According to GGA-PBEsol, the solute W on the (111) surface of Cu (space group Fm-3m) (unreconstructed, with the A step (close-packed, with a square microfacet), on the vicinal (557) surface with terraces 12.4 Å wide, one W per 7.6 Å of step, with W in place of a top-layer Cu atom at the step's foot) has a z − z(unrelaxed step edge) of -1.94 angstrom, a lateral offset from the unrelaxed step edge toward the lower terrace of 1.51 angstrom and a minimum W-Cu distance of 2.51 angstrom.
According to GGA-PBEsol, an atomic O adsorbate on the (111)-oriented surface of rhodium (space group Fm-3m) (unreconstructed vicinal (332), close-packed B-type steps (triangular microfacet), terrace width 12.3 Å, one O per 8.0 Å of step length, O at a step site bound to 2 step-edge and 1 step-foot Rh) has a z − z(unrelaxed step edge) of -0.06 angstrom, a lateral offset from the unrelaxed step edge toward the lower terrace of 1.25 angstrom and a minimum O-Rh distance of 1.96 angstrom.
At the GGA-PBEsol level, an atomic S adsorbate on the (111)-oriented surface of silver (space group Fm-3m) (unreconstructed, with the A step (close-packed, with a square microfacet), on the vicinal (557) surface with terraces 14.1 Å wide, one S per 8.6 Å of step, with S at the step, in an hcp hollow, bonded to 1 Ag of the step's foot and 2 Ag of the terrace) shows a z − z(unrelaxed step edge) of -0.55 angstrom, a lateral offset from the unrelaxed step edge toward the lower terrace of 3.29 angstrom and a minimum S-Ag distance of 2.43 angstrom.
According to GGA-PBEsol, an atomic S adsorbate on the (111)-oriented surface of platinum (space group Fm-3m) (S at the A-type step, bound to 2 step-edge and 2 step-foot Pt atoms, unreconstructed vicinal (557) surface, terrace width 13.6 Å, one S per 8.3 Å of step length) has a z − z(unrelaxed step edge) of -0.18 angstrom, a lateral offset from the unrelaxed step edge toward the lower terrace of 1.55 angstrom and a minimum S-Pt distance of 2.31 angstrom.
At the GGA-PBEsol level, the In impurity on the (0001) surface of ruthenium (space group P6_3/mmc) (In substituting for a surface Ru atom at the foot of the close-packed A step (square microfacet), one per 8.1 Å of step, unreconstructed vicinal (01-19) surface, alternating A and B steps, mean terrace width 10.5 Å) shows a z − z(unrelaxed step edge) of -1.63 angstrom, a lateral offset from the unrelaxed step edge toward the lower terrace of 1.71 angstrom and a minimum In-Ru distance of 2.68 angstrom.
According to GGA-PBEsol, an atomic S adsorbate on the (111)-oriented surface of nickel (space group Fm-3m) (unreconstructed vicinal (332), close-packed B-type steps (triangular microfacet), terrace width 11.3 Å, one S per 7.3 Å of step length, S at a step site bound to 1 step-foot, 2 step-edge and 2 terrace Ni) has a z − z(unrelaxed step edge) of -0.26 angstrom, a lateral offset from the unrelaxed step edge toward the lower terrace of 1.86 angstrom and a minimum S-Ni distance of 2.18 angstrom.
According to GGA-PBEsol, the solute Al on the (110) surface of Mo (space group Im-3m) (unreconstructed, with the step along [1-11], on the vicinal (5 4 -1) surface with terraces 11.5 Å wide, one Al per 8.1 Å of step, with Al in place of a step-edge Mo atom) has a z − z(unrelaxed step edge) of -0.06 angstrom, a lateral offset from the unrelaxed step edge toward the lower terrace of -0.05 angstrom and a minimum Al-Mo distance of 2.68 angstrom.